Calculated properties

PBEsol ΔSCF on r²SCAN+rVV10 geometries predicts that a Cl atom (bonded to B) of intact adsorbed BCl3 on bare monoclinic HfO2(001) (coverage 0.95 per nm²) (remark: its lab check passed, but had no case like this; the surface is metastable, as it has a lower form; at best metastable, as a reacted form is lower; a bond of the surface opens) has a Cl 2p3/2 binding energy (referenced to the vacuum level of the adsorbate-free surface, calibrated to one measured line) of 204.95 eV.